Formula	Symmetry	Theory	Result
AgCu3Pd4O12	Im-3	r2SCAN+U	nearest neighbours (Cu–O) 1.88 Å; nearest neighbours (Pd–O) 2.01 Å; nearest neighbours (Ag–O) 2.70 Å
Sr3InTi2O9	P-3m1	r²SCAN	nearest neighbours (Ti–O) 1.89 Å; nearest neighbours (In–O) 2.11 Å; nearest neighbours (Sr–O) 2.78 Å
YW2MoO8	P2/c	r2SCAN+U	nearest neighbours (W–O) 1.86 Å; nearest neighbours (Mo–O) 2.09 Å; nearest neighbours (Y–O) 2.18 Å
Li2ScTe4Y	P2/m, no. 10	r2SCAN+rVV10	nearest neighbours (Sc–Te) 2.95 Å; nearest neighbours (Li–Te) 2.96 Å; nearest neighbours (Y–Te) 3.05 Å
Li5Ni4MnO10	P-1	r2SCAN+U	nearest neighbours (Ni–O) 1.87 Å; nearest neighbours (Mn–O) 1.90 Å; nearest neighbours (Li–O) 1.98 Å
Ge12Mg19Sr5	P-62m, no. 189	r²SCAN	nearest neighbours (Mg–Ge) 2.55 Å; nearest neighbours (Sr–Ge) 3.37 Å
Mg4Pd2Sr	P42/mnm, no. 136	r²SCAN	nearest neighbours (Mg–Pd) 2.74 Å; nearest neighbours (Sr–Pd) 3.20 Å
Rb2LiTaSe4	Fddd	r2SCAN+rVV10	nearest neighbours (Ta–Se) 2.40 Å; nearest neighbours (Li–Se) 2.51 Å; nearest neighbours (Rb–Se) 3.58 Å
FeGeMn4	Cmmm, no. 65	r²SCAN	nearest neighbours (Mn–Fe) 2.59 Å; nearest neighbours (Mn–Ge) 2.59 Å; nearest neighbours (Mn–Mn) 2.59 Å
Mg3PdRh2	Cmmm, no. 65	r²SCAN	nearest neighbours (Mg–Rh) 2.67 Å; nearest neighbours (Mg–Pd) 2.69 Å
Mg4RuY	Cmmm, no. 65	r²SCAN	nearest neighbours (Mg–Ru) 2.71 Å; nearest neighbours (Y–Ru) 2.92 Å; nearest neighbours (Mg–Mg) 3.02 Å
BiIO2Pb	I4mm, no. 107	r²SCAN	nearest neighbours (Bi–O) 2.28 Å; nearest neighbours (Pb–O) 2.41 Å; nearest neighbours (Bi–I) 3.60 Å
C4Nb2Sc3	C2/m, no. 12	r²SCAN	nearest neighbours (Nb–C) 2.10 Å; nearest neighbours (Sc–C) 2.26 Å
Al4Cu2Mg8Si7	Pm, no. 6	r²SCAN	nearest neighbours (Cu–Si) 2.31 Å; nearest neighbours (Al–Si) 2.49 Å; nearest neighbours (Mg–Si) 2.61 Å; nearest neighbours (Mg–Cu) 2.68 Å
Cu5La2Ni5	Pmmm, no. 47	r²SCAN	nearest neighbours (Ni–Cu) 2.45 Å; nearest neighbours (Cu–Cu) 2.47 Å; nearest neighbours (La–Cu) 2.88 Å
AmCs6S4	P63mc, no. 186	r2SCAN+rVV10	nearest neighbours (Am–S) 2.76 Å; nearest neighbours (Cs–S) 3.43 Å